At the HSE06 hybrid DFT level, Ti(Nb)⁰ (4-fold site) in ZnTiNb2O8 in P2, no. 3 (periodic cell with 24 atoms) (remark: doubtful: the cell's symmetry or starting geometry may have kept it from a lower structure) shows a theoretical widest gap near the Fermi level of 3.310 eV, a theoretical gap between filled and empty levels of 0.000 eV and a largest spin moment on one atom of 0.269 μB. At the BEEF-vdW level, Si2OSe3 in C2/m, no. 12 shows a mean electron effective mass of 0.89 m_e. According to rVV10, ZrPtGe in Pnma, no. 62 has a density of states within about 0.4 eV of the Fermi level of 0.297 states/eV per atom. According to DFT-LDA, the Co2GaGe2 (0001) surface in P-3m1, no. 164 (film 14.1 angstroms in thickness) has a work function of 4.69 eV. At the HSE06 hybrid DFT level, a (100) surface slab of CaNiPN (~7 Å thick, indexed on the ordered crystal's axes) shows a theoretical band gap of 0.00 eV. According to r2SCAN meta-GGA, the Y2IrNi (010) surface in P21/m, no. 11 (film 4.1 angstroms in thickness) has a surface energy of 1.46 J/m2. According to r2SCAN meta-GGA, As(Al) (11-fold site) in δ-Al3Ni2 in P-3m1, no. 164 (site fraction 1/18) has a density of states within about 0.4 eV of the Fermi level of 0.253 states/eV per atom. At the HISS level, the Co5Cu (11-20) surface in P-6m2, no. 187 (film 3.7 angstroms in thickness) (remark: doubtful: it includes the strain energy of another functional's geometry) shows a surface energy of 1.27 J/m2. According to DFT (PBEsol), a nanosheet of Bi5SbS3Te6 (remark: doubtful) has an ionization energy of 5.14 eV. At the r2SCAN+rVV10 level, a sheet of WTe2 in P-6m2 (2 layers) shows a mean distance to the nearest neighbour of 2.722 Å, a height between the outermost atoms of 10.91 Å and a mean spacing of the layers of 7.320 Å. At the HSE06 hybrid DFT level, CaTlSCl in R3m, no. 160 shows a theoretical smallest direct gap of 3.845 eV and a hole mass (harmonic mean over directions) of 0.686 m_e. At the r2SCAN+SOC level, Mg(In) (site 1 of 4) in CaY2In9 in P4/mmm, no. 123 (site fraction 1/18) shows a substitution energy of 0.05 eV. At the r2SCAN meta-GGA level, Ti3RhPt2 in P4/mmm shows a bulk modulus of 209 GPa. At the r2SCAN50 level, Y(Hf) in MnHfF6 in Fm-3m, no. 225 (site fraction 1/4) shows a net spin moment of the cell of 19 μB and a largest spin moment on one atom of 4.714 μB. At the PET-OMat-S (machine-learned potential) level, Y4Zn3Ga in R-3m shows a volume of 22.9 Å³/atom. According to r2SCAN meta-GGA, a nanosheet of WMoSSe3 in Pmc21, no. 26 (3-layer slab) (remark: doubtful) has an electron affinity of 4.54 eV. At the HSE06 hybrid DFT level, the (110) surface of Pd8Al2Sb in C2/m (11.6 Å film) shows a work function of 4.47 eV. According to r2SCAN meta-GGA, V(Mg)⁰ (site 2 of 3) in Mg5MnS6 in C2/m, no. 12 (periodic cell with 36 atoms) has a net spin moment of the cell of 13 μB and a largest spin moment on one atom of 4.486 μB. At the DFT (PBEsol) level, the RhSn4 (110) surface in Ccce, no. 68 (film 8.3 angstroms in thickness) shows a density of states within about 0.2 eV of the Fermi level of 0.518 states/eV per atom. According to HSE06 hybrid DFT, Ni3AuPb6 in C2/m, no. 12 has a theoretical band gap of 0.00 eV. At the r2SCAN meta-GGA level, the Sc4Zr5 (110) surface in I4/mmm, no. 139 (film 6.7 angstroms in thickness) shows a surface energy of 1.23 J/m2. According to optB88-vdW, the (010) surface of IrIn2BiO8 in Cmmm (3.5 Å film) (remark: not the ground state; doubtful: it includes the strain energy of another functional's geometry) has a surface energy of 0.79 J/m2. At the HSE06 hybrid DFT level, the NaLiBe2As2 (11-20) surface in P-3m1, no. 164 (film 3.8 angstroms in thickness) shows an electron affinity of 2.26 eV. According to HSE12s, the LaRhSn2 (100) surface in Cmcm, no. 63 (film 9.0 angstroms in thickness) has a theoretical band gap of 0.00 eV.